DFT results

1. AlN [F-43m, No. 216], tensile loading in the [100] direction, uniaxial stress state: r²SCAN (remark: past the first instability in r2SCAN) transverse strain (perpendicular to the load and to [010], at 52.5% tensile strain) -3.2 %
2. amorphous indium-gallium oxide (2:1 In:Ga), Ga atom (neighbours O at 1.82, 1.84 and 1.90 Å; H at 1.57 Å; nearest metal In at 3.04 Å; 1.57 Å from the defect) at an O vacancy holding one H (charge +1; as H on metal; the missing O was bonded to 2 In and 2 Ga; nearest metals In at 1.9 Å, Ga at 2.0 Å, In at 2.1 Å, Ga at 2.9 Å and Ga at 3.6 Å): LAK on r2SCAN geometries (remark: such values missed their lab check; a learned potential made the glass; includes a lasting rearrangement of the glass) quadrupole coupling C_Q of ⁷¹Ga 18.8 MHz, field-gradient asymmetry η 0.31
3. Si–H hydrolysis of SiF₃-H (aqueous, NH₃-assisted), plus 3 explicit H2O, etchant conc. 1 M, proceeding associatively: ωB97M-V/SMD//B3LYP-D4 (remark: this method missed its lab check; no saddle was found, so a constrained structure stands in for it; in ωB97M-V/SMD it lies below a neighboring minimum, so is no barrier from that side) Gibbs energy of the first transition state relative to the separated reactants (Si-O forms and 2 H transfers, 25 °C) 31.9 kJ/mol
4. amorphous gallium-zinc oxide (1:1 Ga:Zn), O atom (neighbours Ga at 1.82 Å (which has 4 O), Ga at 1.93 Å (5 O), Zn at 2.01 Å (4 O); 1.91 Å from the defect) at an O vacancy (charge +2; the missing O was bonded to 2 Ga and 1 Zn; nearest metals Zn at 2.1 Å, Ga at 2.1 Å, Ga at 2.5 Å, Ga at 3.1 Å and Ga at 3.7 Å): r²SCAN (remark: such values missed their lab check; a learned potential made the glass; includes a lasting rearrangement of the glass) quadrupole coupling C_Q of ¹⁷O 5.60 MHz, field-gradient asymmetry η 0.84
5. ordered Mg₀.₂₅Zn₀.₇₅Se [P-43m, No. 215], Al incorporated on the Mg sublattice, ordered alloy, chemical potentials referenced to the elemental phases: HSE06 (remark: not checked against measurements) formation energy with Fermi level in mid gap 0.47 eV, most stable charge with Fermi level in mid gap 1 e, formation energy with Fermi level at valence band top (charge +1) -0.84 eV
6. 4H-SiC [P6₃mc, No. 186], N incorporated on the C sublattice paired with Ti incorporated on the Si sublattice, 4H polytype, charge 0, spin 1/2, on the hexagonal site of C and the quasi-cubic site of Si, about Cs symmetry, nucleus: C with 3 Si at 1.83 to 1.85 Å and 1 Ti at 2.02 Å, 2.02 Å from the atom with the most spin, mean of 2 alike: r2SCAN on HSE06 geometries (remark: in a test radical the isotropic part was over 25% off the all-electron value) isotropic ¹³C hyperfine coupling a -9.45 MHz, axial ¹³C hyperfine coupling b (A∥ = a + 2b) 0.55 MHz
7. the reaction MoO2I2* → MoOI2* + O* on Mo(110) precovered with 10.7 O per nm², 1.12 nm² cell: RPBE//rev-vdW-DF2 (remark: the layer rearranges into a higher form than its reference, and a lower one may exist; it may split as it lands; the layer has a lower arrangement that the search missed; the barrier may be far too high, as the path may not begin at the reactant's lowest pose) activation barrier from the adsorbed reactant 0.48 eV
8. amorphous In2O3, In atom (with a share of the trapped electrons; neighbours O at 2.14, 2.17, 2.19, 2.21 and 2.32 Å; nearest metal In at 3.00 Å; 2.94 Å from the defect) at interstitial H (charge -1; as a hydroxyl; nearest metals In at 2.3 Å, In at 2.6 Å, In at 2.7 Å, In at 2.9 Å and In at 3.0 Å): r2SCAN ΔSCF (remark: not checked against measurements; a learned potential made the glass; metals trap two of the electrons, and in HSE06 such forms are almost never as stable as charge +1; includes a lasting rearrangement of the glass; without the cell's charged background, about 0.2 eV higher per unit of positive charge) core-level In 3d binding-energy shift (relative to its element's mean in the defect-free film) 0.04 eV
9. Pt(CH3)2Cp adsorbed on Pt(111): rev-vdW-DF2 (remark: an adsorbate's ring lies on the surface, and has nearly left its metal) net Bader charge on the adsorbate 0.32 e, work function change on adsorption (one adsorbate per 1.29 nm²) -1.13 eV, highest harmonic wavenumber of the adsorbate 3094 cm-1
10. antiparallel bilayer of H-WTe2 on PtS2 sliding from AbC AcA to AbC BaB stacking, stacking listed bottom to top, anions in uppercase, layers strained to a common in-plane lattice constant: LDA (remark: not checked against measurements) lattice constant 3.496 Å, change in the electrostatic potential step (vacuum above minus below) -275.3 mV, switchable 2D polarization (half the magnitude of the change in the vertical dipole per area) 1.219 pC/m, sliding barrier (out of AbC AcA stacking) 51.38 meV per unit cell, sliding barrier per area (out of AbC AcA stacking) 4.853 meV/Å², sliding barrier (out of AbC BaB stacking) 15.19 meV per unit cell
11. F on O's site in amorphous In-Ga-Zn oxide (In:Ga:Zn = 3:1:2), at an O site originally bonded to In at 2.08 Å, In at 2.16 Å, In at 2.20 Å, In at 2.28 Å, Fermi level at the conduction band minimum, against ½F2 and ½O2: HSE06 (relaxed in HSE06) (remark: a learned potential made the glass; not checked against measurements; one site in one model) formation energy (charge +1) -0.72 eV
12. amorphous Al2O3 with 7.2 OH per nm², O atom (bonded to C and Hf, and to Al of the surface) of intact adsorbed Hf(OtBu)4, coverage 0.45 per nm²: r2SCAN on r2SCAN+rVV10 geometries (remark: one small patch, and a learned potential made the glass; the surface is metastable, as it has a lower form; partly dissociated, with a bond stretched by over 18%; a bond of the surface opens) Bader charge of O (ground state) -1.36 e, Bader charge of O (with the core hole, counting its charge) -0.79 e, adsorbate's gain of Bader electrons with the core hole (which overstates the charge transfer) 0.13